| formula | space group | functional | modulus of elasticity in shear [GPa] | E [GPa] |
|---|---|---|---|---|
| orthorhombic Au₂Ca₂O₇ | Imma, no. 74 | r2SCAN | 78 | 200 |
| orthorhombic Ga₂Zr₆Sc₃Ge₆Te | Pnma, no. 62 | r2SCAN+rVV10 | 58 | 149 |
| La2NTe | P4/nmm | r2SCAN | 27 | 72 |
| trigonal GaAg₅Pt₃ | P-3m1, no. 164 | r2SCAN | 40 | 110 |
| hexagonal InSc₂N | P6₃/mmc, no. 194 | r2SCAN | 75 | 184 |
| monoclinic Ac₄SbSi₂O₈F | P2₁/m, no. 11 | r2SCAN | 41 | 108 |
| rhombohedral Mo₆Se₇ | R3, no. 146 | r2SCAN | 14 | 37 |
| CsSc2Zr14Ga4Si10Sb2 | Cmmm | r2SCAN | 61 | 152 |
| tetragonal Ba₃Li₂B₁₂Se₃ | P-4m2, no. 115 | r2SCAN | 55 | 128 |
| tetragonal AlInAs₂ | P-4m2, no. 115 | r2SCAN | 36 | 91 |
| tetragonal AuOsTa₂ | P4/nmm, no. 129 | r2SCAN | 85 | 226 |
| tetragonal AlTlAs₂ | P-4m2, no. 115 | r2SCAN+rVV10 | 31 | 80 |
| WGa2 | Cmcm | r2SCAN | 112 | 277 |
| BiCu2SbS4 | Cm | r2SCAN+D4 | 22 | 56 |
| tetragonal Cu₂BiO₄ | I4₁/a, no. 88 | PBEsol | 42 | 116 |
| rhombohedral Hf₂ScN₂S₂ | R-3m, no. 166 | r2SCAN | 66 | 171 |
| orthorhombic Ta₂Sc₅N₈ | Cmcm, no. 63 | r2SCAN | 148 | 366 |
| tetragonal Al₂CoMn | I4/mmm, no. 139 | r2SCAN | 84 | 210 |
| Cr2VO5 | Cmcm | r2SCAN | 97 | 249 |
| CsAuSn14Te14 | I4/m | r2SCAN+rVV10 | 14 | 38 |
| monoclinic Co₃TlS₅ | C2/m, no. 12 | r2SCAN | 39 | 100 |
| monoclinic Sr₁₁Sb₄Te₅ | Cc, no. 9 | r2SCAN+rVV10 | 21 | 52 |
| rhombohedral PtSr₄O₆ | R-3c, no. 167 | PBEsol | 53 | 136 |
| VCoNi2 | Cmcm | r2SCAN | 106 | 275 |